Calculated properties

* Sb at the Mo Σ3 (111) symmetric tilt GB with [1-10] tilt axis (bcc), solute on the Mo site 2.9 Å away from the interface plane, boundary area of 0.69 nm² per solute atom: r2SCAN (remark: this method missed its lab check) solute binding energy relative to a substitutional site in bulk Mo, negative if bound -0.11 eV